DFT results

Q: What does HSE06 give for Al2WO6 (P-31m)?
A: The theoretical smallest direct band-gap energy E_g,dir is 4.36 eV, the bandgap calculated with spin–orbit coupling (SOC) is 3.81 eV, the ρ is 6.67 g/cm^3 and the ΔE vs. competing phases is 71 meV/atom.

Q: What does r²SCAN give for Sr2Mn3O8 (R-3m, No. 166)?
A: The ρ is 4.75 g/cm^3, the ΔE vs. competing phases is 95 meV/atom and the cohesion energy is 5.17 eV/atom.